Relaxed structures from a DFT study of F on O's site in ZrSiO4 (I41/amd)

They can include metastable forms and reference structures, such as a clean host or a free molecule. Learned potentials proposed many of the starting structures, and made any amorphous part.

A periodic cell (FO119Si30Zr30, charge -1), relaxed in HSE06:
180
Lattice="-9.9342 3.3114 -8.982 3.3114 9.9342 8.982 9.9342 -3.3114 -8.982" pbc="T T T"
O 0.004 0.44 -16.805
Si 0.008 1.656 -15.732
O -1.219 1.668 -14.678
O 1.218 1.662 -14.652
Zr -3.311 1.709 -14.258
O 3.303 -0.438 -13.797
O 0.04 3.764 -13.148
Zr -0.027 1.679 -12.731
O 2.101 1.654 -12.308
O -4.579 1.879 -12.346
O -2.043 1.878 -12.346
O 2.111 4.969 -11.643
Si -3.311 1.414 -11.326
Zr 6.617 -1.652 -11.235
Si 3.313 1.653 -11.231
Zr 0.007 4.957 -11.233
O -0.036 0.451 -10.804
O -6.669 2.891 -10.791
O 0.044 2.883 -10.795
O 3.318 0.437 -10.154
O -3.312 2.763 -10.192
O 3.318 2.869 -10.152
O 3.315 7.064 -10.143
Zr -3.311 4.843 -9.77
Si 0.003 1.664 -9.726
Si 6.628 1.66 -9.733
Zr 3.321 4.967 -9.734
O 5.404 -1.647 -9.328
O 7.839 -1.643 -9.328
O -5.408 4.948 -9.32
O -1.214 4.935 -9.329
O 1.222 4.966 -9.316
O 5.408 4.98 -9.301
O 1.228 1.638 -8.658
O 5.411 1.661 -8.658
O 1.218 8.281 -8.657
O -1.189 1.672 -8.625
Si 6.621 -1.652 -8.255
Zr -3.317 1.649 -8.239
Zr 3.312 1.651 -8.24
Si -6.619 4.967 -8.237
Si -0.001 4.957 -8.25
Zr 3.308 8.276 -8.227
O 3.303 -0.446 -7.826
O -3.316 3.745 -7.83
O 3.318 3.751 -7.815
O -3.315 6.17 -7.82
O 3.314 6.18 -7.814
O 6.621 -0.433 -7.18
O 0.01 3.744 -7.163
O -6.635 3.757 -7.153
O -6.609 6.182 -7.159
O -0.01 6.172 -7.183
O 6.601 3.756 -7.136
O 6.615 6.185 -7.135
Zr -0.006 1.641 -6.742
Zr 6.624 1.672 -6.741
Si -3.316 4.96 -6.75
Si 3.311 4.966 -6.738
Zr -0.003 8.281 -6.733
O -4.541 1.659 -6.296
O -2.091 1.658 -6.297
O 2.091 1.667 -6.326
O 4.52 1.66 -6.323
O 8.728 1.653 -6.316
O -2.088 8.248 -6.325
O -4.514 8.277 -6.304
O 2.088 8.251 -6.323
O 4.513 8.288 -6.302
O -2.098 4.948 -5.672
O -4.526 4.958 -5.663
O 2.091 4.964 -5.669
O 4.519 4.975 -5.652
O 8.714 4.937 -5.621
Zr -0.003 4.929 -5.268
Si -3.316 1.653 -5.236
Si 3.303 1.671 -5.246
Si 9.947 1.662 -5.242
Zr -6.627 4.965 -5.236
Zr 6.616 4.971 -5.218
Si -3.288 8.279 -5.233
Si 3.288 8.282 -5.23
O 6.621 0.481 -4.882
F -0.001 6.97 -4.923
O 0 9.467 -4.94
O 0.005 0.43 -4.813
O 0.003 2.859 -4.823
O 6.619 2.884 -4.808
O -6.611 7.06 -4.815
O 6.608 7.064 -4.808
O 3.277 0.461 -4.169
O -3.314 2.868 -4.154
O 3.309 2.885 -4.168
O 9.937 2.871 -4.157
O -3.298 7.064 -4.156
O 3.297 7.069 -4.151
O -3.267 9.503 -4.165
O 3.268 9.506 -4.165
Si 6.623 1.648 -3.754
Si 0 1.647 -3.743
Zr -3.308 4.974 -3.747
Zr 3.304 4.978 -3.739
Zr 9.933 4.961 -3.722
Si -6.605 8.274 -3.734
Si 6.606 8.281 -3.736
O -5.401 4.967 -3.322
O -1.213 4.98 -3.34
O 1.211 4.98 -3.337
O 5.401 4.96 -3.316
O 7.833 4.962 -3.308
Si 0 9.245 -3.316
O 5.404 1.633 -2.682
O 7.842 1.632 -2.684
O -1.218 1.651 -2.672
O 1.212 1.662 -2.664
O -5.39 8.283 -2.661
O 5.393 8.288 -2.66
O 7.828 8.273 -2.667
O -1.215 8.361 -2.599
O 1.215 8.361 -2.598
Si -0.002 4.99 -2.257
Zr 3.312 1.654 -2.249
Si 6.615 4.936 -2.233
Zr -3.266 8.29 -2.231
Zr 3.266 8.286 -2.229
O 9.934 3.748 -1.82
O -3.306 3.757 -1.829
O 3.309 3.752 -1.826
O -3.3 6.187 -1.824
O 3.304 6.182 -1.819
O 9.934 6.183 -1.822
O -3.278 10.392 -1.818
O 6.618 3.714 -1.171
O -0.003 3.758 -1.189
O 6.613 6.162 -1.166
O 0 6.177 -1.149
O -0.003 10.37 -0.946
Zr 0.003 1.66 -0.759
Zr 6.611 8.266 -0.756
Si 3.312 4.964 -0.745
Si 9.934 4.966 -0.746
Zr 0 8.255 -0.657
Si -3.319 11.605 -0.74
O 2.095 1.672 -0.327
O 2.098 8.248 -0.281
O -2.098 8.257 -0.28
O 4.524 8.282 -0.322
O -2.094 4.971 0.331
O 2.099 4.962 0.333
O 4.526 4.961 0.333
O 8.717 4.968 0.324
O -4.542 11.58 0.334
O -2.127 11.615 0.361
Zr 6.626 4.931 0.742
Zr 0.006 4.955 0.744
Si -3.326 8.283 0.771
Si 3.325 8.266 0.77
O 0.009 2.87 1.152
O 0.001 7.037 1.212
O 6.617 7.051 1.158
O 0.001 9.47 1.253
O 3.335 7.052 1.845
O 9.936 7.066 1.789
O 3.318 9.483 1.844
Si 6.618 8.269 2.231
Zr 3.327 4.961 2.254
Si 0.002 8.25 2.296
Zr -3.318 11.594 2.253
O 1.228 4.966 2.665
O 5.414 8.276 3.319
O 7.846 8.285 3.286
O 1.223 8.244 3.362
Zr 3.325 8.268 3.763
O 3.322 6.176 4.17
O -0.004 10.37 4.825
Zr 6.654 8.304 5.232
O 2.098 8.275 5.676
O 4.529 8.273 5.662
Si 3.319 8.279 6.743
O 3.316 9.498 7.814

A periodic cell (FO119Si30Zr30, net moment 1 μB), relaxed in HSE06:
180
Lattice="-9.9342 3.3114 -8.982 3.3114 9.9342 8.982 9.9342 -3.3114 -8.982" pbc="T T T"
O -0.011 0.442 -16.8
Si -0.003 1.654 -15.718
O 1.215 1.649 -14.644
O -1.213 1.669 -14.636
Zr -3.31 1.682 -14.223
O 3.318 -0.435 -13.801
O -0.001 3.749 -13.14
Zr 0 1.654 -12.725
O -4.525 1.654 -12.298
O -2.096 1.651 -12.298
O 2.094 1.653 -12.305
O 2.09 4.961 -11.637
Zr 6.622 -1.649 -11.235
Si -3.31 1.662 -11.219
Si 3.308 1.657 -11.226
Zr -0.003 4.968 -11.219
O 0.008 0.438 -10.811
O -6.624 2.872 -10.809
O -0.002 2.873 -10.798
O 3.312 0.441 -10.151
O 3.339 7.052 -10.16
O -3.306 2.878 -10.145
O 3.3 2.872 -10.148
Si 0.001 1.65 -9.731
Si 6.624 1.672 -9.733
Zr -3.309 4.976 -9.723
Zr 3.3 4.968 -9.722
O 5.411 -1.625 -9.318
O 7.839 -1.623 -9.32
O -5.407 4.963 -9.311
O -1.214 4.993 -9.284
O 1.207 4.993 -9.284
O 5.4 4.97 -9.31
O 1.25 8.244 -8.751
O -1.215 1.635 -8.655
O 1.216 1.638 -8.654
O 5.405 1.685 -8.661
Si 6.625 -1.576 -8.242
Zr -3.314 1.662 -8.232
Zr 3.315 1.656 -8.234
Si -6.623 4.966 -8.235
Si -0.003 4.984 -8.193
Zr 3.307 8.273 -8.238
O 3.314 -0.438 -7.814
O 3.303 3.749 -7.81
O -3.31 3.751 -7.809
O -3.319 6.18 -7.813
O 3.313 6.177 -7.812
O 6.623 -0.358 -7.174
O -0.002 3.711 -7.165
O -6.622 3.753 -7.156
O -6.623 6.18 -7.157
O 6.616 6.194 -7.155
O 6.613 3.77 -7.149
O -0.003 6.129 -7.037
Zr -0.002 8.392 -6.897
Zr 0.002 1.613 -6.753
Zr 6.624 1.688 -6.732
Si -3.313 4.968 -6.733
Si 3.306 4.965 -6.734
O 2.094 1.647 -6.316
O -4.526 1.661 -6.321
O -2.093 1.652 -6.319
O 4.526 1.663 -6.317
O 8.719 1.658 -6.319
O -4.54 8.275 -6.309
O -2.107 8.275 -6.34
O 2.103 8.272 -6.339
O 4.535 8.277 -6.309
O 2.092 4.95 -5.652
O -4.527 4.973 -5.655
O -2.098 4.952 -5.652
O 4.521 4.972 -5.656
O 8.716 4.966 -5.661
Zr -0.003 4.836 -5.255
Si -3.306 8.281 -5.251
Si 3.302 8.279 -5.251
Si 9.934 1.649 -5.241
Si -3.311 1.657 -5.244
Si 3.311 1.653 -5.24
Zr -6.625 4.966 -5.24
Zr 6.618 4.978 -5.235
O 0.001 0.409 -4.82
O 6.628 0.451 -4.813
O 0 2.82 -4.835
O 6.624 2.882 -4.81
O -6.635 7.055 -4.816
O 6.627 7.068 -4.819
O -0.002 9.476 -4.817
F -0.001 6.974 -4.449
O 3.312 0.439 -4.163
O -3.312 2.871 -4.163
O 3.311 2.868 -4.162
O 9.934 2.866 -4.171
O -3.284 7.068 -4.165
O 3.281 7.066 -4.163
O -3.31 9.494 -4.166
O 3.306 9.493 -4.167
Zr 9.934 4.964 -3.755
Si 0.002 1.614 -3.739
Si 6.625 1.664 -3.735
Zr -3.315 4.97 -3.741
Zr 3.31 4.963 -3.741
Si -6.633 8.268 -3.738
Si 6.626 8.283 -3.744
Si -0.002 8.405 -3.653
O -1.216 4.921 -3.329
O 1.213 4.919 -3.328
O -5.409 4.973 -3.32
O 5.402 4.978 -3.329
O 7.833 4.972 -3.324
O -1.214 1.643 -2.67
O 1.218 1.646 -2.669
O 5.407 1.654 -2.664
O 7.84 1.66 -2.655
O -5.413 8.266 -2.669
O 5.408 8.283 -2.671
O 7.839 8.28 -2.666
O -1.229 8.34 -2.627
O 1.225 8.341 -2.628
Zr 3.316 1.655 -2.246
Si -0.001 4.954 -2.248
Si 6.616 4.971 -2.248
Zr -3.332 8.287 -2.243
Zr 3.327 8.28 -2.244
O 9.931 3.749 -1.872
O 9.934 6.191 -1.853
O -3.316 3.764 -1.825
O 3.315 3.75 -1.826
O -3.304 6.193 -1.835
O 3.303 6.181 -1.829
O -3.32 10.377 -1.824
O -0.001 3.749 -1.16
O 6.594 3.749 -1.18
O 0.001 6.189 -1.191
O 6.608 6.19 -1.176
O -0.002 10.382 -1.155
Si 9.933 4.961 -0.797
Zr 0.001 1.65 -0.747
Si 3.31 4.966 -0.749
Zr -0.003 8.282 -0.713
Zr 6.629 8.279 -0.749
Si -3.315 11.593 -0.748
O 2.096 1.657 -0.329
O -2.102 8.282 -0.317
O 2.099 8.267 -0.32
O 4.531 8.27 -0.331
O 8.682 4.935 0.231
O -2.092 4.996 0.321
O 2.092 4.966 0.325
O 4.523 4.968 0.329
O -4.527 11.596 0.332
O -2.096 11.593 0.326
Zr -0.002 4.961 0.747
Zr 6.623 4.966 0.743
Si 3.317 8.259 0.748
Si -3.321 8.291 0.751
O -0.001 2.87 1.17
O 0 7.062 1.169
O 6.636 7.067 1.164
O 0 9.491 1.175
O 3.316 7.048 1.827
O 3.317 9.473 1.824
O 9.937 7.192 1.856
Zr 3.311 4.957 2.246
Si 6.628 8.28 2.245
Zr -3.316 11.595 2.245
Si -0.001 8.274 2.25
O 1.214 4.957 2.662
O 1.217 8.271 3.321
O 5.409 8.27 3.318
O 7.838 8.294 3.328
Zr 3.316 8.255 3.745
O 3.301 6.171 4.167
O 0 10.375 4.809
Zr 6.624 8.278 5.238
O 2.1 8.269 5.659
O 4.531 8.27 5.652
Si 3.318 8.271 6.734
O 3.326 9.493 7.803

A periodic cell (FO119Si30Zr30, charge +1), relaxed in HSE06:
180
Lattice="-9.9342 3.3114 -8.982 3.3114 9.9342 8.982 9.9342 -3.3114 -8.982" pbc="T T T"
O -0.015 0.432 -16.795
Si -0.004 1.651 -15.72
O -1.223 1.654 -14.645
O 1.21 1.652 -14.642
Zr -3.311 1.695 -14.222
O 3.308 -0.44 -13.805
O -0.006 3.748 -13.141
Zr 0.003 1.656 -12.726
O -4.52 1.644 -12.308
O -2.1 1.643 -12.308
O 2.094 1.655 -12.305
O 2.09 4.961 -11.638
Zr 6.623 -1.645 -11.241
Si -3.31 1.658 -11.222
Si 3.307 1.656 -11.226
Zr -0.003 4.968 -11.219
O 0.005 0.439 -10.812
O -6.618 2.87 -10.81
O -0.005 2.875 -10.8
O 3.31 0.44 -10.15
O -3.307 2.873 -10.148
O 3.304 2.871 -10.147
O 3.311 7.061 -10.144
Si 0 1.653 -9.733
Si 6.625 1.664 -9.732
Zr -3.31 4.972 -9.724
Zr 3.3 4.964 -9.72
O 5.41 -1.634 -9.321
O 7.842 -1.634 -9.322
O -5.405 4.968 -9.31
O -1.216 4.998 -9.283
O 1.208 4.997 -9.283
O 5.399 4.971 -9.309
O -1.215 1.643 -8.654
O 1.213 1.647 -8.652
O 5.409 1.663 -8.656
O 1.208 8.294 -8.672
Si 6.626 -1.617 -8.251
Zr -3.314 1.661 -8.231
Zr 3.314 1.653 -8.233
Si -6.622 4.966 -8.234
Si -0.004 4.998 -8.201
Zr 3.326 8.273 -8.24
O 3.313 -0.445 -7.815
O -3.307 3.755 -7.811
O 3.303 3.752 -7.81
O -3.309 6.188 -7.809
O 3.303 6.184 -7.807
O 6.624 -0.421 -7.155
O -6.624 3.751 -7.156
O 6.616 3.76 -7.153
O -6.621 6.18 -7.155
O 6.615 6.188 -7.154
O -0.003 3.748 -7.15
O -0.002 6.195 -7.08
Zr 0.002 1.613 -6.76
Zr -0.002 8.35 -6.847
Zr 6.623 1.675 -6.737
Si -3.307 4.97 -6.734
Si 3.302 4.967 -6.732
O 2.092 1.649 -6.317
O -4.526 1.66 -6.321
O -2.091 1.656 -6.321
O 4.527 1.657 -6.318
O 8.719 1.654 -6.318
O -4.507 8.279 -6.323
O -2.055 8.254 -6.301
O 2.051 8.251 -6.301
O 4.502 8.279 -6.324
O -4.52 4.97 -5.654
O -2.084 4.967 -5.658
O 2.08 4.963 -5.656
O 4.515 4.968 -5.653
O 8.717 4.967 -5.659
Si -3.309 1.657 -5.246
Si 3.311 1.652 -5.241
Si 9.933 1.652 -5.237
Zr -0.002 4.819 -5.234
Zr -6.625 4.965 -5.241
Zr 6.619 4.973 -5.238
Si -3.294 8.277 -5.243
Si 3.291 8.275 -5.243
O -0.002 9.466 -4.864
O 0.002 0.411 -4.826
O 6.626 0.447 -4.812
O 0.002 2.824 -4.826
O 6.625 2.876 -4.817
O -6.625 7.057 -4.818
O 6.617 7.066 -4.823
F -0.002 7.069 -4.647
O 3.317 0.437 -4.164
O -3.303 2.874 -4.167
O 3.304 2.869 -4.164
O 9.933 2.867 -4.161
O -3.295 7.064 -4.162
O 3.291 7.062 -4.161
O -3.304 9.493 -4.166
O 3.301 9.492 -4.168
Zr 9.934 4.967 -3.754
Si 0.003 1.607 -3.736
Si 6.626 1.666 -3.736
Zr -3.323 4.97 -3.741
Zr 3.318 4.962 -3.739
Si -6.632 8.269 -3.738
Si 6.624 8.281 -3.746
Si -0.002 8.418 -3.665
O -5.41 4.969 -3.321
O -1.206 4.962 -3.341
O 1.203 4.961 -3.341
O 5.406 4.97 -3.322
O 7.837 4.972 -3.324
O -1.213 1.641 -2.67
O 1.219 1.639 -2.668
O 5.409 1.662 -2.663
O 7.839 1.66 -2.655
O -5.415 8.274 -2.663
O -1.229 8.314 -2.658
O 1.225 8.314 -2.659
O 5.409 8.28 -2.668
O 7.839 8.282 -2.67
Zr 3.317 1.653 -2.245
Si -0.002 4.968 -2.245
Si 6.624 4.971 -2.247
Zr -3.34 8.284 -2.24
Zr 3.335 8.279 -2.243
O -3.307 3.762 -1.832
O 3.306 3.751 -1.829
O 9.932 3.756 -1.837
O -3.307 6.19 -1.829
O 3.303 6.181 -1.828
O 9.934 6.195 -1.843
O -3.316 10.374 -1.825
O 0 3.753 -1.172
O 6.623 3.758 -1.165
O -0.001 6.193 -1.181
O 6.621 6.185 -1.168
O -0.001 10.372 -1.166
Si 9.933 4.978 -0.781
Zr 0.003 1.652 -0.749
Si 3.305 4.965 -0.749
Zr -0.003 8.279 -0.708
Zr 6.629 8.281 -0.749
Si -3.309 11.59 -0.749
O 2.096 1.653 -0.329
O -2.102 8.28 -0.325
O 2.098 8.267 -0.328
O 4.531 8.267 -0.331
O -2.094 4.976 0.327
O 2.093 4.965 0.33
O 4.524 4.964 0.327
O 8.724 4.984 0.31
O -4.527 11.592 0.329
O -2.096 11.589 0.33
Zr 6.605 4.966 0.741
Si 3.315 8.259 0.745
Zr 0 4.959 0.752
Si -3.319 8.285 0.75
O 0 2.865 1.165
O -0.002 7.062 1.17
O 6.64 7.056 1.171
O 0.002 9.491 1.172
O 3.317 7.048 1.826
O 9.936 7.09 1.799
O 3.315 9.476 1.82
Zr 3.31 4.957 2.25
Si 6.629 8.275 2.245
Zr -3.314 11.593 2.247
Si 0 8.276 2.252
O 1.214 4.961 2.666
O 1.217 8.271 3.323
O 5.414 8.271 3.323
O 7.848 8.278 3.32
Zr 3.316 8.255 3.743
O 3.309 6.17 4.164
O 0.001 10.377 4.811
Zr 6.621 8.278 5.239
O 2.096 8.27 5.659
O 4.528 8.267 5.659
Si 3.312 8.272 6.736
O 3.314 9.489 7.813

A periodic cell (FO119Si30Zr30, charge +1), relaxed in HSE06:
180
Lattice="-9.9342 3.3114 -8.982 3.3114 9.9342 8.982 9.9342 -3.3114 -8.982" pbc="T T T"
O -0.015 0.432 -16.794
Si -0.004 1.651 -15.719
O -1.223 1.654 -14.645
O 1.211 1.652 -14.642
Zr -3.31 1.696 -14.222
O 3.308 -0.439 -13.805
O -0.006 3.749 -13.14
Zr 0.003 1.656 -12.726
O -4.52 1.644 -12.308
O -2.1 1.643 -12.308
O 2.094 1.655 -12.305
O 2.09 4.961 -11.638
Zr 6.623 -1.645 -11.241
Si -3.31 1.658 -11.222
Si 3.308 1.657 -11.226
Zr -0.003 4.968 -11.218
O 0.005 0.44 -10.811
O -6.618 2.87 -10.809
O -0.004 2.875 -10.8
O 3.31 0.44 -10.149
O -3.307 2.874 -10.148
O 3.304 2.871 -10.146
O 3.311 7.061 -10.144
Si 0 1.653 -9.733
Si 6.625 1.664 -9.732
Zr -3.31 4.972 -9.724
Zr 3.3 4.964 -9.72
O 5.41 -1.634 -9.32
O 7.842 -1.634 -9.321
O -5.405 4.969 -9.309
O -1.215 4.999 -9.283
O 1.209 4.998 -9.283
O 5.399 4.971 -9.308
O -1.214 1.644 -8.654
O 1.213 1.647 -8.652
O 5.409 1.663 -8.655
O 1.208 8.294 -8.672
Si 6.626 -1.617 -8.25
Zr -3.314 1.662 -8.231
Zr 3.315 1.654 -8.233
Si -6.622 4.966 -8.234
Si -0.004 4.998 -8.201
Zr 3.326 8.273 -8.24
O 3.313 -0.444 -7.815
O -3.307 3.755 -7.811
O 3.303 3.752 -7.809
O -3.309 6.188 -7.808
O 3.304 6.185 -7.806
O 6.625 -0.421 -7.154
O -6.624 3.751 -7.156
O 6.616 3.76 -7.153
O -6.62 6.18 -7.155
O 6.615 6.188 -7.154
O -0.002 3.748 -7.15
O -0.002 6.195 -7.08
Zr 0.002 1.613 -6.76
Zr -0.001 8.35 -6.847
Zr 6.624 1.675 -6.737
Si -3.307 4.971 -6.733
Si 3.302 4.967 -6.732
O 2.093 1.65 -6.317
O -4.526 1.66 -6.321
O -2.091 1.656 -6.321
O 4.527 1.657 -6.318
O 8.719 1.654 -6.317
O -4.506 8.279 -6.323
O -2.054 8.254 -6.301
O 2.051 8.252 -6.301
O 4.502 8.279 -6.324
O -4.52 4.97 -5.654
O -2.084 4.968 -5.658
O 2.08 4.964 -5.656
O 4.515 4.969 -5.652
O 8.717 4.967 -5.659
Si -3.309 1.658 -5.245
Si 3.311 1.653 -5.241
Si 9.933 1.652 -5.237
Zr -0.002 4.819 -5.234
Zr -6.625 4.965 -5.241
Zr 6.62 4.973 -5.238
Si -3.294 8.277 -5.242
Si 3.291 8.275 -5.242
O -0.002 9.466 -4.863
O 0.003 0.411 -4.826
O 6.626 0.447 -4.812
O 0.002 2.824 -4.825
O 6.626 2.876 -4.817
O -6.624 7.057 -4.817
O 6.617 7.067 -4.823
F -0.002 7.068 -4.647
O 3.317 0.437 -4.164
O -3.303 2.874 -4.167
O 3.304 2.869 -4.163
O 9.934 2.868 -4.161
O -3.295 7.065 -4.161
O 3.292 7.062 -4.16
O -3.303 9.493 -4.166
O 3.301 9.492 -4.167
Zr 9.935 4.967 -3.754
Si 0.004 1.607 -3.736
Si 6.626 1.666 -3.735
Zr -3.323 4.97 -3.74
Zr 3.318 4.962 -3.739
Si -6.632 8.27 -3.737
Si 6.625 8.281 -3.746
Si -0.002 8.418 -3.664
O -5.41 4.969 -3.321
O -1.206 4.962 -3.341
O 1.203 4.961 -3.341
O 5.407 4.97 -3.322
O 7.838 4.972 -3.324
O -1.213 1.641 -2.67
O 1.219 1.639 -2.668
O 5.409 1.662 -2.662
O 7.84 1.66 -2.655
O -5.414 8.274 -2.663
O -1.229 8.314 -2.657
O 1.225 8.315 -2.658
O 5.409 8.28 -2.668
O 7.84 8.282 -2.67
Zr 3.317 1.653 -2.245
Si -0.001 4.968 -2.245
Si 6.624 4.971 -2.246
Zr -3.34 8.284 -2.24
Zr 3.335 8.279 -2.243
O -3.307 3.762 -1.832
O 3.306 3.751 -1.828
O 9.932 3.756 -1.837
O -3.307 6.19 -1.829
O 3.304 6.181 -1.828
O 9.935 6.195 -1.843
O -3.315 10.374 -1.825
O 0.001 3.753 -1.171
O 6.623 3.758 -1.165
O -0.001 6.194 -1.181
O 6.621 6.185 -1.168
O -0.001 10.372 -1.166
Si 9.933 4.978 -0.781
Zr 0.004 1.652 -0.748
Si 3.305 4.965 -0.749
Zr -0.002 8.279 -0.708
Zr 6.629 8.281 -0.749
Si -3.309 11.591 -0.749
O 2.097 1.653 -0.329
O -2.102 8.281 -0.324
O 2.099 8.268 -0.328
O 4.532 8.267 -0.331
O -2.094 4.976 0.327
O 2.093 4.965 0.331
O 4.524 4.964 0.327
O 8.725 4.984 0.31
O -4.526 11.592 0.329
O -2.096 11.589 0.33
Zr 6.606 4.966 0.741
Si 3.315 8.259 0.746
Zr 0 4.96 0.753
Si -3.318 8.286 0.751
O 0 2.865 1.166
O -0.001 7.063 1.17
O 6.64 7.056 1.171
O 0.002 9.491 1.172
O 3.317 7.049 1.827
O 9.936 7.09 1.8
O 3.315 9.476 1.821
Si 6.629 8.275 2.245
Zr -3.314 11.593 2.248
Zr 3.311 4.957 2.25
Si 0 8.276 2.252
O 1.215 4.961 2.666
O 1.218 8.272 3.323
O 5.414 8.271 3.323
O 7.849 8.278 3.32
Zr 3.316 8.255 3.743
O 3.309 6.171 4.165
O 0.001 10.377 4.811
Zr 6.621 8.278 5.239
O 2.097 8.27 5.66
O 4.528 8.267 5.66
Si 3.312 8.272 6.736
O 3.314 9.489 7.813

A periodic cell (FO119Si30Zr30, net moment 1 μB), relaxed in HSE06:
180
Lattice="-9.9342 3.3114 -8.982 3.3114 9.9342 8.982 9.9342 -3.3114 -8.982" pbc="T T T"
O -0.002 0.439 -16.8
Si 0.006 1.654 -15.726
O -1.216 1.667 -14.66
O 1.217 1.657 -14.646
Zr -3.31 1.708 -14.271
O 3.308 -0.437 -13.801
O 0.011 3.754 -13.145
Zr 0.005 1.663 -12.728
O -4.546 1.724 -12.322
O -2.075 1.723 -12.323
O 2.101 1.655 -12.306
O 2.1 4.966 -11.646
Zr 6.622 -1.65 -11.237
Si -3.31 1.576 -11.25
Si 3.316 1.656 -11.229
Zr 0.002 4.962 -11.232
O -0.008 0.442 -10.805
O -6.639 2.878 -10.803
O 0.015 2.872 -10.806
O 3.316 0.441 -10.152
O -3.311 2.831 -10.171
O 3.316 2.871 -10.151
O 3.312 7.064 -10.146
Si 0.003 1.657 -9.729
Si 6.627 1.66 -9.732
Zr -3.312 4.931 -9.745
Zr 3.311 4.967 -9.731
O 5.408 -1.643 -9.326
O 7.842 -1.64 -9.327
O -5.407 4.961 -9.315
O -1.216 4.95 -9.321
O 1.216 4.961 -9.316
O 5.405 4.975 -9.305
O 1.221 1.649 -8.655
O 5.411 1.661 -8.655
O 1.215 8.281 -8.658
O -1.205 1.658 -8.643
Si 6.625 -1.647 -8.256
Zr -3.314 1.657 -8.23
Zr 3.313 1.655 -8.236
Si -6.621 4.968 -8.236
Si -0.002 4.958 -8.244
Zr 3.311 8.277 -8.23
O 3.308 -0.442 -7.82
O -3.313 3.75 -7.824
O 3.314 3.751 -7.814
O -3.312 6.176 -7.821
O 3.311 6.181 -7.815
O 6.625 -0.431 -7.173
O 0.002 3.744 -7.16
O -6.626 3.754 -7.156
O -6.616 6.182 -7.157
O -0.004 6.174 -7.173
O 6.608 3.758 -7.143
O 6.614 6.187 -7.144
Zr -0.001 8.276 -6.758
Zr 0 1.641 -6.742
Zr 6.623 1.675 -6.741
Si -3.312 4.965 -6.744
Si 3.31 4.967 -6.737
O -4.531 1.658 -6.31
O -2.094 1.655 -6.311
O 2.095 1.658 -6.32
O 4.526 1.658 -6.319
O 8.722 1.651 -6.316
O -4.515 8.279 -6.31
O -2.084 8.255 -6.32
O 2.084 8.256 -6.319
O 4.515 8.283 -6.309
O -4.524 4.966 -5.662
O -2.094 4.961 -5.669
O 2.09 4.966 -5.665
O 4.52 4.972 -5.654
O 8.714 4.957 -5.638
Zr -0.001 4.928 -5.259
Si -3.312 1.655 -5.239
Si 3.31 1.661 -5.242
Si 9.939 1.656 -5.24
Zr -6.62 4.967 -5.241
Zr 6.615 4.975 -5.226
Si -3.293 8.277 -5.235
Si 3.294 8.277 -5.234
F 0 6.999 -4.906
O 0 9.484 -4.938
O 0.004 0.433 -4.819
O 6.622 0.461 -4.845
O 0.003 2.861 -4.824
O 6.621 2.881 -4.815
O -6.616 7.061 -4.817
O 6.615 7.067 -4.814
O 3.304 0.447 -4.165
O -3.309 2.872 -4.162
O 3.309 2.877 -4.165
O 9.935 2.869 -4.161
O -3.306 7.066 -4.155
O 3.306 7.066 -4.152
O -3.284 9.5 -4.165
O 3.285 9.5 -4.165
Si 0.002 1.647 -3.744
Si 6.623 1.66 -3.746
Zr -3.308 4.974 -3.745
Zr 3.307 4.973 -3.74
Zr 9.932 4.965 -3.731
Si -6.618 8.276 -3.739
Si 6.618 8.284 -3.741
Si 0 9.078 -3.38
O -5.402 4.969 -3.323
O -1.211 4.984 -3.338
O 1.211 4.984 -3.336
O 5.403 4.968 -3.318
O 7.834 4.968 -3.314
O 5.406 1.649 -2.672
O 7.839 1.648 -2.673
O -1.214 1.653 -2.672
O 1.216 1.657 -2.667
O -5.403 8.283 -2.663
O 5.404 8.288 -2.663
O 7.836 8.279 -2.668
O -1.227 8.338 -2.619
O 1.228 8.338 -2.62
Si 0 4.989 -2.255
Zr 3.312 1.657 -2.247
Si 6.618 4.959 -2.239
Zr -3.307 8.284 -2.233
Zr 3.307 8.279 -2.232
O -3.305 3.759 -1.831
O 3.308 3.753 -1.826
O 9.933 3.75 -1.825
O -3.304 6.189 -1.823
O 3.307 6.183 -1.819
O 9.934 6.186 -1.826
O -3.304 10.382 -1.821
O 6.62 3.739 -1.169
O 0 3.762 -1.183
O 0.001 6.186 -1.154
O 6.618 6.177 -1.165
O 0 10.377 -1.066
Zr 0.003 1.659 -0.759
Si 9.934 4.969 -0.753
Zr 6.622 8.276 -0.752
Si 3.311 4.965 -0.745
Zr 0 8.244 -0.664
Si -3.315 11.597 -0.744
O 2.096 1.663 -0.329
O -2.098 8.267 -0.296
O 2.098 8.258 -0.297
O 4.529 8.277 -0.324
O -2.093 4.974 0.33
O 2.097 4.966 0.333
O 4.527 4.963 0.332
O 8.719 4.97 0.324
O -4.533 11.589 0.333
O -2.108 11.599 0.342
Zr 0.004 4.952 0.749
Zr 6.622 4.955 0.748
Si -3.323 8.284 0.763
Si 3.323 8.268 0.762
O 0.007 2.868 1.158
O -0.001 7.048 1.201
O 6.626 7.059 1.166
O 0 9.479 1.207
O 3.327 7.055 1.84
O 9.937 7.072 1.794
O 3.318 9.485 1.835
Si 6.622 8.277 2.239
Zr -3.318 11.594 2.25
Zr 3.32 4.963 2.252
Si -0.001 8.267 2.279
O 1.221 4.961 2.666
O 1.219 8.265 3.344
O 5.413 8.277 3.324
O 7.844 8.289 3.306
Zr 3.317 8.271 3.753
O 3.315 6.178 4.167
O -0.001 10.374 4.821
Zr 6.623 8.289 5.237
O 2.096 8.277 5.667
O 4.526 8.275 5.662
Si 3.313 8.279 6.741
O 3.314 9.497 7.814
